Calculated properties

formula  symmetry  system  functional  remark  electron effective mass [m_e]
monoclinic Cs₂Y₂S₃O  Pm, monoclinic  -  r2SCAN  -  0.51
Na4PbO4  P-1  -  PBEsol  -  0.37
HfZrO4  Pc  -  r2SCAN  -  1.68
Al2PAs  F-43m  -  PBEsol  -  0.31
gallium(II) telluride  -  ultrathin sheet  PBE  -  0.28
trigonal ordered PbZnS₁.₅Se₀.₅  P3m1, trigonal  -  LDA  -  0.67
tetragonal CaSn₂ZnO₄  P4mm, tetragonal  -  PBE+D3(BJ)  doubtful  0.71
orthorhombic GeHf₃O₈  Immm, orthorhombic  -  LDA  -  0.56
trigonal ordered InTe₀.₂₅Se₀.₅S₀.₂₅  P3m1, trigonal  -  PBE+D3(BJ)  doubtful: the gap is so narrow that the bands may be inverted  0.07
Sn₃SSe₅  -  ultrathin sheet  PBEsol  -  0.32
monoclinic LaTa₃O₉  C2/m, monoclinic  -  rev-vdW-DF2  doubtful  0.47
rhombohedral SrAl₂B₂Se₇  R32, rhombohedral  -  PBEsol  -  0.75